First-principles data

crystal & functional & segregation free energy at grain boundaries (ΔF$_{seg}$) [eV] & segregation energy at the most favourable site [eV] & volume increase per atom of solute in solid solution [Å^3] \\
\hline
Mn solute in Ti at 400 K & r2SCAN meta-GGA & -0.153 & -0.250 & -2.572 \\